Calculated properties

Within BLYP, Ca2Mg2CdCuS6 in P31m (remark: doubtful: the cell and its end members may not have kept one structure) is found to have an energy of mixing from CaMgCuS3 and CaMgCdS3 in the P-62m structure of -0.029 meV/atom.